Computed values

| Formula | Space group | Case | Theory | Remark | Result |
|---|---|---|---|---|---|
| bare amorphous InGaZnO4 | - | surface Zn atom (bonded to 3 O; 1.7 Å below the adsorbate-free surface's top heavy atom) beside intact adsorbed SiMe3(NHSiMe3), coverage 0.86 per nm² | r²SCAN on r²SCAN+rVV10 geometries | one small patch, and a learned potential made the glass; a bond of the surface opens | ground-state partial charge on Zn from Bader analysis 1.24 e; final-state partial charge on Zn from Bader analysis, including the charge of the core hole 1.80 e |
| wurtzite ZnO | P63mc | interstitial H next to interstitial H, charge 0, atom: Zn with 4 O at 1.94 to 2.02 Å, 2.0 Å from the defect | r2SCAN meta-GGA | - | ground-state q_Bader(Zn) 1.28 e; Bader charge difference Δq of Zn (defective minus pristine crystal) 0.01 e |